First-principles data

Within SevenNet-0 (machine-learned potential), AgBr (F-43m, no. 216) (+0.5% isotropic strain within the (001) plane) is found to have an E_strained − E_unstrained of 0.054 meV per atom and a mean biaxial stress (tension positive) of 0.054 GPa.

Within PET-MAD-S 1.6 (machine-learned potential), 4H-Ag (P6_3/mmc, no. 194) (+6.75% shear, axes [1-100] and [0001]) is found to have an E_strained − E_unstrained of 5.663 meV per atom and a shearing stress (τ) of 1.481 GPa.